Calculated properties

TiCo6Ge6 (space group No. 191), (10-11) slab, 11.4-Å-thick slab by DFT (PBE) -> density of states N(E) averaged over approximately EF ± 0.2 eV 0.740 states/eV per atom
kotulskite (PdTe), (11-20) slab, 6.3-Å-thick slab by DFT-LDA -> density of states N(E) averaged over approximately EF ± 0.2 eV 0.455 states/eV per atom
Au (space group No. 225), (111) slab, 21.2-Å-thick slab by DFT (PBEsol) -> density of states N(E) averaged over approximately EF ± 0.2 eV 0.299 states/eV per atom
Li2Zn (space group R3m), (11-20) surface, 10.0 Å film by PBE+D4 -> density of states N(E) averaged over approximately EF ± 0.2 eV 0.364 states/eV per atom
TaRu2Al (space group No. 123) by DFT (PBEsol) -> density of states N(E) averaged over approximately EF ± 0.2 eV 0.226 states/eV per atom, ⟨vF⟩ 4.929 10⁵ m/s
TaGeC2 (space group No. 186), (10-10) slab, 5.6-Å-thick slab by r2SCAN+rVV10 -> density of states N(E) averaged over approximately EF ± 0.2 eV 0.206 states/eV per atom
HfSeTe (space group P3m1) by optB88-vdW -> density of states N(E) averaged over approximately EF ± 0.2 eV 0.166 states/eV per atom, ⟨vF⟩ 3.866 10⁵ m/s
Co2ZnSn (space group No. 123), (110) slab, 6.4-Å-thick slab by DFT (PBE) -> density of states N(E) averaged over approximately EF ± 0.2 eV 1.059 states/eV per atom
MoPt2-type VPt2 by DFT (PBEsol) -> density of states N(E) averaged over approximately EF ± 0.2 eV 0.680 states/eV per atom, ⟨vF⟩ 4.672 10⁵ m/s
RuRh2Co2 (space group No. 139) by DFT (PBEsol) -> density of states N(E) averaged over approximately EF ± 0.2 eV 1.136 states/eV per atom, spin polarization P close to the Fermi level -20.53 %, maximum atom-resolved spin moment 1.778 Bohr magnetons
HfTiN2 (space group No. 123) by DFT (PBE) -> density of states N(E) averaged over approximately EF ± 0.2 eV 0.378 states/eV per atom, ⟨vF⟩ 7.844 10⁵ m/s
WMo (space group No. 65), (010) slab, 6.7-Å-thick slab by DFT (PBEsol) (remark: doubtful) -> density of states N(E) averaged over approximately EF ± 0.2 eV 0.945 states/eV per atom
Hf6Al2CN (space group No. 12), (110) slab, 12.7-Å-thick slab by r2SCAN meta-GGA -> density of states N(E) averaged over approximately EF ± 0.2 eV 0.671 states/eV per atom
TiWC (space group P3m1), (11-20) surface, 6.0 Å film by DFT (PBE) -> density of states N(E) averaged over approximately EF ± 0.2 eV 0.895 states/eV per atom
tetragonal WSi2 (space group No. 139), (101) slab, 14.8-Å-thick slab by DFT (PBE) -> density of states N(E) averaged over approximately EF ± 0.2 eV 0.362 states/eV per atom
BaNi2As2 (space group C2/m) by DFT (PBEsol) -> density of states N(E) averaged over approximately EF ± 0.2 eV 0.693 states/eV per atom